## cadmium(10-10)/tungsten disulfide monolayer junction
r2SCAN+rVV10 results
shift of the vacuum level caused by the 2D overlayer: 0.203 eV